First-principles data

crystal & case & method & distance between the nickel solute and its closest ruthenium neighbor [angstrom] & net atomic charge of the Ni solute (Bader) [e] & μ$_{Hirshfeld}$(Ni solute) [μB] & Voronoi volume of the Ni solute [Å³] \\
\hline
Ni at the Σ7 (21-30)[0001] symmetric tilt grain boundary in hcp Ru & most stable site, one solute atom per 0.61 nm² & r2SCAN meta-GGA & 2.35 & -0.02 & 0.00 & 13.3 \\